First-principles data

HSE06 gives a silicon-for-aluminum substitution adjacent to a zirconium-for-aluminum substitution in AlN (charge 0, spin 1, about C1 symmetry, nucleus: Al with 4 N at 1.89 to 1.94 Å, 2.8 Å from the atom with the most spin) (remark: the isotropic part lacks core polarization) a ²⁷Al isotropic hyperfine coupling constant of -2.88 MHz and a b(²⁷Al) = (A∥ − A_iso)/2 of 1.98 MHz.
PBEsol on HSE06 geometries gives a gallium-for-aluminum substitution adjacent to a vacancy on the aluminum sublattice in θ-Al₂O₃ (space group C2/m, no. 12) (charge -2, spin 1/2, on the Al site with 4 O at a mean 1.77 Å and the Al site with 4 O at a mean 1.77 Å, about C1 symmetry, nucleus: Al with 6 O at 1.81 to 2.09 Å, part of the defect, 6.33 Å from the atom with the most spin) (remark: the isotropic part lacks core polarization) a ²⁷Al isotropic hyperfine coupling constant of -1.25 MHz and a b(²⁷Al) = (A∥ − A_iso)/2 of 0.07 MHz.